Compound; System; Theory; Remark; Barrier height referenced to the adsorbed state [eV]; ΔETS with reactants at infinite separation as reference [eV]; Reverse barrier from the adsorbed products [eV]
α-cristobalite SiO2(101) with 4.9 single silanols per nm²; reaction O-H* + SiMe3(OMe) + NH3 → O-SiMe3* + MeOH + NH3 (first ligand exchange), 1.63 nm² cell; r²SCAN+rVV10; "this method missed its lab check on barriers; a higher saddle may lie on the way; a lower path may exist; the saddle covers only a later part of the step"; 1.23; -0.31; 1.18